Computed values

We ran r2SCAN meta-GGA on Al5As4Sb in Imm2 and found that its E_f is -0.54 eV atom⁻¹.
We ran DFT-LDA on GaInLu2N4 in #38 and found that its E_f is -1.03 eV atom⁻¹.
When Al3Pt2Y in #191 is calculated with DFT (PBEsol), the E_f is -1.01 eV atom⁻¹.
When scheelite-type scandium vanadate is calculated with r²SCAN+D3(BJ), the E_f is -3.14 eV atom⁻¹.
When Ti3Nb3Al2C4 in P-3m1 is calculated with HSE06 hybrid DFT, the E_f is -0.83 eV atom⁻¹.
We ran HSE06 hybrid DFT on N4TaTiZr2 in #25 and found that its E_f is -1.60 eV atom⁻¹.
We ran r2SCAN meta-GGA on CdO2Sr in #152 and found that its E_f is -2.01 eV atom⁻¹.
When In2NTi2 in #166 is calculated with r²SCAN+D3(BJ)-ATM, the E_f is -0.97 eV atom⁻¹.
We ran HSE06 hybrid DFT on GeSbSi in #164 and found that its E_f is 0.26 eV atom⁻¹.
When BaS4Sn2Sr in #10 is calculated with OFR2, the E_f is -1.31 eV atom⁻¹.
When HfMg6O8 in #225 is calculated with MACE-MPA-0 (machine-learned potential), the E_f is -2.89 eV atom⁻¹.
When AgNSr6 in #12 is calculated with PET-MAD-S 1.6 (machine-learned potential), the E_f is -0.27 eV atom⁻¹.
When HfSc2Mn3Ge3 in Amm2 is calculated with HSE06 hybrid DFT, the E_f is -0.62 eV atom⁻¹.
We ran r2SCAN meta-GGA on BiZr2 in #139 and found that its E_f is -0.42 eV atom⁻¹.
We ran PET-OMat-S (machine-learned potential) on In6AlP4As3 in R3m and found that its E_f is -0.26 eV atom⁻¹.
When Ge5SSe2Te2 in #166 is calculated with PET-OMat-S (machine-learned potential), the E_f is -0.14 eV atom⁻¹.
When AgSnSr in #44 is calculated with HSE06 hybrid DFT (remark: doubtful: it includes the strain energy of another functional's geometry), the E_f is -0.56 eV atom⁻¹.
When N3ScW in #161 is calculated with SCAN (remark: doubtful: it includes the strain energy of another functional's geometry), the E_f is -1.09 eV atom⁻¹.
We ran MACE-MPA-0 (machine-learned potential) on CTaTi3 in #221 and found that its E_f is -0.25 eV atom⁻¹.
When Al4S2Se3 in #12 is calculated with DFT (PBEsol), the E_f is -0.76 eV atom⁻¹.
We ran mBEEF on BaSi3Zn4 in #123 (remark: doubtful: it includes the strain energy of another functional's geometry) and found that its E_f is -0.11 eV atom⁻¹.
When Ca2NiPt3 in #166 is calculated with PET-OMat-S (machine-learned potential), the E_f is -0.82 eV atom⁻¹.
When silver gallium oxide in #122 is calculated with vdW-DF-cx (remark: doubtful: it includes the strain energy of another functional's geometry), the E_f is -1.25 eV atom⁻¹.
When Pd2Au2Zn in I4/mmm is calculated with DFT (PBEsol), the E_f is -0.31 eV atom⁻¹.